Formula & Symmetry & Method & Result \\
\hline
tetragonal La4Au2N & No. 139 & r2SCAN & Bader volume averaged over La sites 24.6 Å3; Bader volume averaged over Au sites 39.8 Å3; Bader volume averaged over N sites 14.9 Å3 \\
tetragonal SrPd2GaSb & No. 129 & r2SCAN & Bader volume averaged over Sr sites 18.9 Å3; Bader volume averaged over Pd sites 22.6 Å3; Bader volume averaged over Ga sites 17.8 Å3; Bader volume averaged over Sb sites 26.1 Å3 \\
monoclinic IrSbS4 & No. 12 & r²SCAN+rVV10 & Bader volume averaged over Ir sites 15.6 Å3; Bader volume averaged over Sb sites 15.7 Å3; Bader volume averaged over S sites 23.4 Å3 \\
orthorhombic Hf2RhPd5 & No. 55 & r2SCAN & Bader volume averaged over Hf sites 12.3 Å3; Bader volume averaged over Rh sites 17.0 Å3; Bader volume averaged over Pd sites 16.7 Å3 \\
orthorhombic BiMgO3 & No. 62 & r2SCAN & Bader volume averaged over Bi sites 15.0 Å3; Bader volume averaged over Mg sites 4.6 Å3; Bader volume averaged over O sites 13.3 Å3 \\
monoclinic Ca8PdSn2 & No. 12 & r2SCAN & Bader volume averaged over Ca sites 18.9 Å3; Bader volume averaged over Pd sites 67.8 Å3; Bader volume averaged over Sn sites 63.0 Å3 \\
cubic NbVWMo & No. 216 & r2SCAN & Bader volume averaged over Nb sites 14.9 Å3; Bader volume averaged over V sites 11.2 Å3; Bader volume averaged over W sites 19.4 Å3; Bader volume averaged over Mo sites 16.8 Å3 \\
CaGaAlS4 & Cmcm & r2SCAN & Bader volume averaged over Ca sites 13.4 Å3; Bader volume averaged over Ga sites 12.7 Å3; Bader volume averaged over Al sites 5.4 Å3; Bader volume averaged over S sites 32.0 Å3 \\
trigonal Fr2PtF6 & No. 164 & r2SCAN & Bader volume averaged over Fr sites 37.2 Å3; Bader volume averaged over Pt sites 12.2 Å3; Bader volume averaged over F sites 15.3 Å3 \\
monoclinic C10H8B2N4F4 & No. 12 & r²SCAN+rVV10 & Bader volume averaged over C sites 9.9 Å3; Bader volume averaged over H sites 6.0 Å3; Bader volume averaged over B sites 1.2 Å3; Bader volume averaged over N sites 11.6 Å3; Bader volume averaged over F sites 16.6 Å3 \\
CH3Br & Cmc21 & r²SCAN+rVV10 & Bader volume averaged over C sites 10.6 Å3; Bader volume averaged over H sites 6.1 Å3; Bader volume averaged over Br sites 34.4 Å3 \\
RuIr2Ga4 & I4/mmm & r2SCAN & Bader volume averaged over Ru sites 17.7 Å3; Bader volume averaged over Ir sites 19.7 Å3; Bader volume averaged over Ga sites 12.1 Å3 \\
MoCrB2 & I-4m2 & r2SCAN & Bader volume averaged over Mo sites 12.3 Å3; Bader volume averaged over Cr sites 9.1 Å3; Bader volume averaged over B sites 8.2 Å3 \\
Ta2FeCoIr2Zn2 & P-4m2 & r2SCAN & Bader volume averaged over Ta sites 12.9 Å3; Bader volume averaged over Fe sites 12.2 Å3; Bader volume averaged over Co sites 12.4 Å3; Bader volume averaged over Ir sites 20.3 Å3; Bader volume averaged over Zn sites 11.1 Å3 \\
monoclinic K3SnF9 & No. 15 & r2SCAN & Bader volume averaged over K sites 19.3 Å3; Bader volume averaged over Sn sites 9.3 Å3; Bader volume averaged over F sites 16.3 Å3 \\
GaIr2O6 & P321 & r2SCAN & Bader volume averaged over Ga sites 6.6 Å3; Bader volume averaged over Ir sites 11.8 Å3; Bader volume averaged over O sites 10.3 Å3 \\
monoclinic Sc6PdP2Se3 & No. 12 & r2SCAN & Bader volume averaged over Sc sites 11.1 Å3; Bader volume averaged over Pd sites 29.1 Å3; Bader volume averaged over P sites 27.6 Å3; Bader volume averaged over Se sites 29.1 Å3 \\
CsNdZnSe3 & Cmcm & r²SCAN+rVV10 & Bader volume averaged over Cs sites 38.1 Å3; Bader volume averaged over Nd sites 19.5 Å3; Bader volume averaged over Zn sites 14.7 Å3; Bader volume averaged over Se sites 38.2 Å3 \\
monoclinic Ba2EuNbO6 & No. 15 & r2SCAN & Bader volume averaged over Ba sites 23.2 Å3; Bader volume averaged over Eu sites 14.5 Å3; Bader volume averaged over Nb sites 8.8 Å3; Bader volume averaged over O sites 14.2 Å3 \\
trigonal LiBiMgF6 & No. 163 & r2SCAN & Bader volume averaged over Li sites 2.9 Å3; Bader volume averaged over Bi sites 17.3 Å3; Bader volume averaged over Mg sites 4.4 Å3; Bader volume averaged over F sites 14.8 Å3 \\
trigonal LiMgMoF6 & No. 163 & r²SCAN+U & Bader volume averaged over Li sites 2.8 Å3; Bader volume averaged over Mg sites 4.6 Å3; Bader volume averaged over Mo sites 12.6 Å3; Bader volume averaged over F sites 13.4 Å3 \\
tetragonal Nb8N & No. 136 & r2SCAN & Bader volume averaged over Nb sites 17.5 Å3; Bader volume averaged over N sites 10.2 Å3 \\
hexagonal Ba(BF4)(PF6) & No. 189 & r2SCAN & Bader volume averaged over Ba sites 24.1 Å3; Bader volume averaged over B sites 1.0 Å3; Bader volume averaged over P sites 2.1 Å3; Bader volume averaged over F sites 15.6 Å3 \\
monoclinic W6Mo3Cr & No. 11 & r2SCAN & Bader volume averaged over W sites 16.4 Å3; Bader volume averaged over Mo sites 14.8 Å3; Bader volume averaged over Cr sites 11.2 Å3 \\